Computed values

| compound | method | charge state with the lowest formation energy at midgap EF [e] | largest stable q (signed) [e] | lowest accessible stable charge state q [e] |
|---|---|---|---|---|
| single gold adatom on a free-standing 2H-WSe2 monolayer compressed biaxially by 2% | dielectric-dependent range-separated hybrid r2SCAN | 0.00 | 1 | -1 |